Calculated properties

- GaN(10-10) with NH<sub>2</sub> singly capping each uppermost Ga and H singly capping each uppermost N, at an adsorbed HCl loading of 4.1 per nm², removal of one surface atom as GaCl3(g), 0.99 nm² cell: RPBE//r²SCAN+rVV10 (remark: not checked against measurements; an upper bound) removal energy (at the easiest site found, with any ligands taken from the surface) 2.11 eV
- O-covered ZrN(100) at a coverage of 19.1 O atoms/nm², starting from the clean surface, removal of one surface atom as Zr(g), 0.84 nm² cell: RPBE//r²SCAN+rVV10 (remark: not checked against measurements; a rebuilt layer, which a real surface needn't reach; an upper bound; the slab may be too thin) removal energy (at the easiest site found, with any ligands taken from the surface) 11.89 eV
- diamond(111), with one H on each top C atom, removal of one surface atom as CH(g), 0.88 nm² cell: r²SCAN+rVV10 (remark: not checked against measurements; an upper bound) removal energy (at the easiest site found, with any ligands taken from the surface) 11.48 eV
- Si(111)(2×2) + 10.4 Cl/nm², adsorbed on the bare adatom–rest-atom surface, removal of one surface atom as SiCl3(g), 1.53 nm² cell: HSE06//r²SCAN+rVV10 (remark: not checked against measurements; a rebuilt layer, which a real surface needn't reach; an upper bound) removal energy (at the easiest site found, with any ligands taken from the surface) 2.09 eV
- La<sub>2</sub>O<sub>3</sub>(0001) (hexagonal), starting from the bare surface, with 5.8 O per square nanometre exchanged for 2 Br apiece, removal of one surface atom as LaBr3(g), 1.20 nm² cell: r²SCAN+rVV10 (remark: not checked against measurements; a rebuilt layer, which a real surface needn't reach; an upper bound) removal energy (at the easiest site found, with any ligands taken from the surface) 5.91 eV
- amorphous Si<sub>2</sub>N<sub>2</sub>O with 1.7 NH<sub>2</sub>, 3.4 OH and 3.4 NH per nm², after adsorbing 5.1 HF per nm², removal of one surface atom as NH3(g), 1.18 nm² cell: rev-vdW-DF2//r²SCAN+rVV10 (remark: not checked against measurements; a rebuilt layer, which a real surface needn't reach; an upper bound; one patch of a glass that a learned potential made; the starting surface has a lower form) removal energy (at the easiest site found, with any ligands taken from the surface) 0.64 eV
- initially bare W(110), after adsorbing 10.6 Br per nm², removal of one surface atom as WBr5(g), 0.85 nm² cell: r²SCAN+rVV10 (remark: not checked against measurements; an upper bound) removal energy (at the easiest site found, with any ligands taken from the surface) 5.85 eV
- Cl-terminated Ge(111) (one Cl per top Ge atom) with 3.2 Cl per nm² additionally adsorbed, removal of one surface atom as GeCl2(g), 1.25 nm² cell: r²SCAN+rVV10 (remark: not checked against measurements; a rebuilt layer, which a real surface needn't reach; an upper bound) removal energy (at the easiest site found, with any ligands taken from the surface) 0.94 eV
- Cl/Pd(111) with 15.3 Cl atoms nm⁻² adsorbed on the originally clean surface, removal of one surface atom as PdCl2(g), 0.79 nm² cell: r²SCAN+rVV10 (remark: not checked against measurements; a rebuilt layer, which a real surface needn't reach; an upper bound; its electronic state is in doubt; r2SCAN+rVV10's magnetism here may be an artefact) removal energy (at the easiest site found, with any ligands taken from the surface) 3.95 eV
- fluorinated MgO(111) with 13.1 bridging fluorine atoms per nm², after uptake of 6.6 HF per nm², removal of one surface atom as MgF2(g), 0.92 nm² cell: r²SCAN+rVV10 (remark: not checked against measurements; a rebuilt layer, which a real surface needn't reach; an upper bound) removal energy (at the easiest site found, with any ligands taken from the surface) 4.79 eV
- hydroxylated α-Al2O3(1-102), with 4.1 terminal OH and 4.1 bridging OH per nm², after adsorbing 4.9 HF per nm², removal of one surface atom as H2O(g), 1.22 nm² cell: r²SCAN+rVV10 (remark: not checked against measurements; an upper bound; the starting surface has a lower form) removal energy (at the easiest site found, with any ligands taken from the surface) 0.81 eV
- rutile SnO<sub>2</sub>(110), initially bare, after 9.3 H per nm² were adsorbed, removal of one surface atom as H2O(g), 1.29 nm² cell: rev-vdW-DF2//r²SCAN+rVV10 (remark: not checked against measurements; a rebuilt layer, which a real surface needn't reach; an upper bound; sensitive to the slab's thickness) removal energy (at the easiest site found, with any ligands taken from the surface) 0.70 eV
- initially bare Rh(100), after adsorbing 27.9 F per nm², removal of one surface atom as RhF3(g), 1.15 nm² cell: RPBE//r²SCAN+rVV10 (remark: not checked against measurements; a rebuilt layer, which a real surface needn't reach; an upper bound; its electronic state is in doubt; r2SCAN+rVV10's magnetism here may be an artefact) removal energy (at the easiest site found, with any ligands taken from the surface) 2.92 eV
- rearranged form of α-cristobalite SiO2(101) with NH2, after adsorbing 2.5 HCl per nm², removal of one surface atom as H2O(g), 1.63 nm² cell: HSE06//r²SCAN+rVV10 (remark: not checked against measurements; an upper bound; the surface is metastable, as it has a lower form) removal energy (at the easiest site found, with any ligands taken from the surface) 2.70 eV